DFT results

Q: What does HSEsol give for Mg27PtSe26 [F-43m]?
A: The computed bandgap energy is 3.6 eV.

Q: What does r²SCAN give for ReAlGe [P4/nmm]?
A: The computed bandgap energy is 0.4 eV.

Task: estimate the r²SCAN result for OsBe4Ge [F-43m].
Answer: computed bandgap energy 0.0 eV

Task: estimate the HSEsol result for PbLa7GaAl7O24 [P1].
Answer: computed bandgap energy 1.8 eV

Task: estimate the SCAN result for Al7O9N [C2/m].
Answer: computed bandgap energy 5.4 eV

Q: What does r²SCAN give for Pb4BiMg2Nb3O20 [Amm2]?
A: The computed bandgap energy is 0.0 eV.

Task: estimate the optB86b-vdW result for Na2C13(BH4) [P3].
Answer: computed bandgap energy 0.0 eV

Q: What does DD-RSH-CAM with spin-orbit coupling give for CuZn2GaTe4 [I-42m]?
A: The computed bandgap energy is 1.8 eV.